Simulation summary

Compound	Symmetry	Case	Functional	Remark	Result	measured
Co2Al2Si	P-3m1	+2% uniaxial strain along [0001], other dimensions held	DFT (r2SCAN)	-	lowest optical phonon at the zone centre (negative if imaginary) 224.2 cm⁻¹	-
HfTaIr2	Pm, #6	-	DFT-PBEsol	doubtful: two programs disagree under PBEsol	bulk modulus 224 GPa	-
RhAg2CuAl4	P3m1, #156	-	DFT-PBEsol	-	volume 15.4 Å³ per atom	-
CuInCl4	I-4, #82	-	vdW-DF3-opt2	-	calculated smallest direct gap 1.065 eV	-
Hf4N	Cmmm	on the lattice of Ti4N	WC	-	density of states within about 0.2 eV of the Fermi level 0.540 states/eV per atom	-
LiCuGa2Se4	I-42m	+1% uniaxial strain along [100]	PET-OMAD-S (machine-learned potential)	-	volume 22.0 Å³ per atom	-
Pb3STe2	Imm2, #44	cell parameters taken from Hg3STe2	hybrid DFT (HSE06)	doubtful: the cells may differ in a second way, such as a distortion that only some of them made, so their differences needn't come from the stated change	calculated smallest direct gap 0.679 eV	-
Pd2Ni4ZnCd5	I4/mmm	at 6 GPa	PET-OMAD-S (machine-learned potential)	-	volume 14.1 Å³ per atom	-
CuAu-I-type PtMn	-	(110) biaxial strain, ε_∥ = +2.25%, ε_⊥ = 0	DFT (r2SCAN)	-	density of states within about 0.4 eV of the Fermi level 0.347 states/eV per atom; highest zone-centre vibration of the computed cell 208.4 cm⁻¹; largest spin moment on one atom 4.192 μB; energy relative to the unstrained cell 17.15 meV/atom; mean in-plane stress, positive in tension 7.771 GPa	unstrained PtMn (P4/mmm): ordered moment 4.3 μB (for Mn, atomically ordered)
CuGa3P2Te2	P-4m2	-	DFT-PBEsol	doubtful: the gap is so narrow that the bands may be inverted	hole mass (harmonic mean over directions) 0.134 m_e	-
CdAg	I41/amd, #141	-	HSE12s	doubtful	mean Fermi velocity 13.96 10⁵ m/s	-
HgZn3S2Se2	Pm	-	hybrid DFT (HSE06)	-	volume 23.0 Å³ per atom	-